Crystal; Symmetry; Case; Functional; Remark; Result; measured
RbLiO; P4/nmm, No. 129; -; GGA-PBEsol; doubtful; static dielectric constant 9.6; -
LiYSSe; R3m, No. 160; -; GGA-PBEsol; -; "lowest optical phonon at the zone centre (negative if imaginary) 136.5 cm⁻¹; mean electronic relative permittivity 6.717; long-wavelength refractive index (mean over directions) 2.592; birefringence (extraordinary less ordinary index) -0.247"; -
BaCa₂Bi₂; P3̄m1, No. 164; -; SCAN; -; hole mass (harmonic mean over directions) 0.373 m_e; -
ordered Cs₀.₅Rb₂.₅AuBr₂; C2/m, No. 12; -1.5% biaxial strain in (001), no Poisson relaxation; r²SCAN+D4; -; static dielectric constant 5.0; -
LuScAu₂O₆; P2/m, No. 10; (100)-plane biaxial strain: +4.5%; LDA; -; volume 13.9 Å³ per atom; -
Zr2Mo2C3Si; Imm2; -; r²SCAN+SOC; -; density of states within about 0.2 eV of the Fermi level 0.519 states/eV per atom; -
wurtz-kesterite Cu₂ZnSiS₄; -; +2.4% biaxial strain in (100), no Poisson relaxation; HSE06; -; calculated smallest direct gap 2.826 eV; unstrained Cu2ZnSiS4 (wurtz-stannite, Pmn21): smallest direct gap = 3.48 eV (single crystal, E parallel to c, extrapolated to 0 K, piezoreflectance)
ordered Cd₀.₂Hg₀.₄Zn₀.₄Se; R3m, No. 160; -; r²SCAN; doubtful: the gap is so narrow that the bands may be inverted; hole mass (harmonic mean over directions) 0.106 m_e; -